an added sulfur atom in amorphous Ta2N (averaged over supercells, half-occupancy condition for the most stable site with an ideal triplet S2 gas) was studied in r2SCAN meta-GGA (remark: not checked against measurements; a most stable site has a host atom moved to another place, and a lower one may have been missed; a learned potential made the glass), where its log10 of the gas pressure in bar at 25 °C equals -85.6, its log10 of the gas pressure in bar at 100 °C equals -66.4 and its log10 of the gas pressure in bar at 400 °C equals -32.4.